First-principles data

According to r²SCAN, AuRhS2 (No. 166) has an a-axis lattice constant of 3.548 Å, a unit-cell edge length c of 20.90 Å, a density ρ of 7.960 g/cm^3, a mean nearest-neighbour (NN) spacing of 2.315 Å and an avg. distance from Rh to its 6 NNs of 2.367 Å.